formula, space group, system, method, workfunction [eV]
Ca2Au2Zn, -, "(100)-cut slab, ca. 11 Å thick, in the ordered crystal's own setting, outermost Ca sites occupied by Sr", r2SCAN meta-GGA, 2.55
CrPt5, -, "(010)-cut slab, ca. 12 Å thick", DFT-LDA, 5.71
(10-10)-oriented CaPt2 surface, P63/mmc, 13.9 Å slab, r²SCAN+SOC, 3.29
(10-10)-oriented Ca3PdIn3Ge2 surface, P-62m, 6.3 Å slab, HSE06 hybrid DFT, 3.56